[HSE06 on r2SCAN geometries] silicon carbide (SiC) (space group F-43m), Nb_Si at the Si core of the 30° Shockley partial dislocation, Burgers vector 1/6⟨112⟩, line along ⟨110⟩, glide plane (111), core structure: glide set, with its core atoms paired along the line, one defect per 12.3 Å of line (remark: not checked against measurements): most stable charge state at the dislocation core with the Fermi level at mid-gap = 1 e, thermodynamically stable defect charge state in bulk, midgap Fermi level = 1 e, core-site defect level (+1/0) above bulk E_v = 1.78 eV
[PBEsol on r2SCAN geometries] W-atom interstitial in amorphous SiCN:H film material with hydrogen concentration of 39 at.%, Fermi level at the middle of the band gap (remark: not checked against measurements; the glass is a bond-switching model; no lower charge was tried): thermodynamically stable charge state = 0.00 e
[HSE06 on r2SCAN geometries] silicon (Si) (space group Fd-3m), magnesium on the silicon site at the undissociated screw dislocation, Burgers vector 1/2⟨110⟩, line along ⟨110⟩, core structure: glide set, reconstructed with a double period, one defect per 15.4 Å of line (remark: not checked against measurements): most stable charge state at the dislocation core with the Fermi level at mid-gap = 0.00 e, thermodynamically stable defect charge state in bulk, midgap Fermi level = -1 e, core-site defect level (0/-1) above bulk E_v = 0.79 eV, (+1/0) transition level above the bulk valence band maximum for the defect in bulk material = 0.24 eV, (0/-1) transition level above the bulk valence band maximum for the defect in bulk material = 0.45 eV, (-1/-2) transition level above the bulk valence band maximum for the defect in bulk material = 0.81 eV
[HSE06 on r2SCAN geometries] gallium arsenide (GaAs) (space group F-43m), Ti_Ga at the As core of the 90° Shockley partial dislocation, Burgers vector 1/6⟨112⟩, line along ⟨110⟩, glide plane (111), core structure: glide set, with the double-period reconstruction, one defect per 16.0 Å of line (remark: not checked against measurements): most stable charge state at the dislocation core with the Fermi level at mid-gap = -1 e, thermodynamically stable defect charge state in bulk, midgap Fermi level = 0.00 e, (+1/0) transition level above the bulk valence band maximum for the defect in bulk material = 0.29 eV, (0/-1) transition level above the bulk valence band maximum for the defect in bulk material = 1.17 eV